Calculated properties

| compound | symmetry | system | functional | quadrupole coupling constant CQ(²⁷Al) [MHz] | spin density integrated over the atom's Voronoi cell [electrons] |
|---|---|---|---|---|---|
| w-AlN | - | titanium–yttrium defect pair (Ti(Al)–Y(Al)), charge -1, spin 1, about Cs symmetry, nucleus: Al with 4 N at 1.89 to 1.92 Å, 2.85 Å from the atom with the most spin | r²SCAN on HSE06 geometries | -1.58 | 0.034 |
| alpha-Al2O3 | R-3c | Pd on Al's site, charge 0, spin 1/2, about C1 symmetry, nucleus: Al with 6 O at 1.85 to 1.98 Å, 2.81 Å from the atom with the most spin | PBEsol on HSE06 geometries | 1.46 | -0.001 |